Computed values

According to ωB97M-V//r²SCAN+rVV10, the reaction O-H* + MoO2Cl2 → O-MoO2Cl* + HCl at a full inhibitor layer of aniline (bound by aniline + OH* → C6H6N* + H2O; 3.4 per nm²) on a-SiO2 with a surface OH coverage of 4.1 per nm² (simulation cell cross-section 1.45 nm²) (remark: not checked against measurements; one patch of a glass that a learned potential made; the slab has a lower form) has a saddle-point energy relative to the isolated reactants of 1.02 eV, an activation barrier from the adsorbed state of 1.65 eV, a reaction energy with the products still adsorbed, referenced to the separated reactants of -0.24 eV and a reaction energy to the fully separated products, referenced to the separated reactants of 0.08 eV.
According to optB88-vdW//r²SCAN+rVV10, the reaction [C4H9O3P]H* + MoO2Cl2 → [C4H9O3P]MoOCl2(OH)* at a full inhibitor layer of butylphosphonic acid (bound by BuPO3H2 → PC4H10O3* + ½ H2; 5.9 per nm²) on bare Mo(110) slab (simulation cell cross-section 1.54 nm²) (remark: not checked against measurements; a higher saddle may lie on the way) has a saddle-point energy relative to the isolated reactants of 2.23 eV.
According to optB88-vdW//r²SCAN+rVV10, the reaction [C2H2N3]H* + HfCl4 → [C2H2N3]HfCl3* + HCl at a full inhibitor layer of 1,2,4-triazole (bound by triazole → C2H3N3*; 3.8 per nm²) on bare Ru(0001) slab (simulation cell cross-section 1.57 nm²) (remark: not checked against measurements; from a constrained structure, not a true saddle; the true top may be higher) has a saddle-point energy relative to the isolated reactants of -0.69 eV and an activation barrier from the adsorbed state of 1.65 eV.
At the r²SCAN+rVV10 level, the reaction [C2H5S]* + HfCp(NMe2)3 → NMe2* + [C2H5S]Hf(C5H5)(NMe2)2 (HfCp(NMe2)3 = (cyclopentadienyl)tris(dimethylamido)hafnium) at a full inhibitor layer of ethanethiol (bound by EtSH → C2H5S* + ½ H2; 6.1 per nm²) on bare W(110) (1.48 nm² cell) (remark: not checked against measurements; from a constrained structure, not a true saddle) shows a saddle-point energy relative to the isolated reactants of 5.70 eV and an activation barrier from the adsorbed state of 6.21 eV.